Within r2SCAN, the (100) face of TiRu$_7$O$_{16}$ in Immm (4 O termination above TiRu$_7$O$_8$) is found to have a work function of 5.8 eV.
The (101) face of CaAl$_4$ in I4/mmm (Ca termination above Al and, on the other side, Al termination above Al and Al) was studied in r2SCAN, where its mean surface energy equals 0.92 J/m² and its mean tensile surface stress averaged over directions equals 0.7 N/m.
The (001) face of CaRh$_2$Si$_2$ in I4/mmm (a half-occupied layer of Ca termination above Si) was studied in r2SCAN, where its work function equals 2.4 eV.
Within HSE06, the (101) face of ScAsS in Pnma (Sc termination above S, from the bulk band edges) is found to have an ionization potential of 4.3 eV.
Within r2SCAN+rVV10 with HSE06 band edges, a manganese-on-tungsten substitution (MnW) in W$_2$MoSe$_2$S$_4$ in P-6m2 (growth conditions giving the lowest defect formation energy) is found to have a formation energy with Fermi level at valence band top (charge +1) of 1.79 eV, a formation energy with Fermi level at valence band top (charge 0) of 1.90 eV and a formation energy with Fermi level at valence band top (charge -1) of 2.82 eV.
The (001) surface of Ge(SO3)2 in P21/c (ending in half a plane of O over S, O, O, Ge, O, O, S and 2 O, from the bulk band edges) was studied in r2SCAN, where its electron affinity equals 4.9 eV.
LaPdAs in P6$_3$/mmc was studied in r2SCAN, where its nearest neighbours (Pd–As) equals 2.54 Å and its nearest neighbours (La–Pd) equals 3.24 Å.
Within r2SCAN, a dilute Sn solute in Mn3Al10 in P63/mmc (remark: it replaces Al; with a chemical potential of -0.1 eV for the replaced atom) is found to have a heat of solution from its element of 0.79 eV.
The selenium vacancy (VSe) in ullmannite-type IrSbSe (growth conditions giving the lowest defect formation energy) was studied in r2SCAN with HSE06 band edges (remark: further charges may be stable), where its formation energy with Fermi level in mid gap equals 2.81 eV.
Within r2SCAN+U, the (210) face of aeschynite-type YCrWO$_6$ (O (out of 7 O) termination above 3 O, O, YW, Cr, CrW, 6 O (out of 7 O) and O) is found to have a surface energy of 1.3 J/m².
Within r2SCAN, the neutral lanthanum vacancy (VLa) in LaCu$_4$GeP$_2$ in P4/nmm (La-rich conditions) is found to have a defect formation energy of 3.6 eV.
The (110) surface of CaF2 in Fm-3m (ending in CaF2 over CaF2) was studied in r2SCAN, where its filled surface states above valence top equals 0.54 eV and its tensile surface stress averaged over directions equals 0.7 N/m.